formula, symmetry, functional, E_form [eV atom⁻¹]
Cs2NaLi2Br5, C2/m, r²SCAN, -1.99
Cd3Hg9S10Se2, No. 6, PET-OMAD-S (machine-learned potential), -0.29
Sn5Te6, No. 12, r²SCAN, -0.23
In2GaTe3, C2/m, GGA-PBEsol, -0.26